{"formula": "CuScTe2 (copper scandium telluride)", "sg": "#160", "xc": "hybrid DFT (HSE06)", "electron effective mass m* [m_0]": 2.00}
{"formula": "NaK2Br3 (sodium potassium bromide)", "sg": "#139", "xc": "DFT (PBEsol)", "electron effective mass m* [m_0]": 0.36}
{"formula": "KLaHf2O6 (potassium lanthanum hafnium oxide)", "sg": "#123", "xc": "mBEEF", "remark": "doubtful", "electron effective mass m* [m_0]": 1.44}
{"formula": "LiLuTe2", "sg": "P3m1", "xc": "DFT (r2SCAN)", "electron effective mass m* [m_0]": 0.57}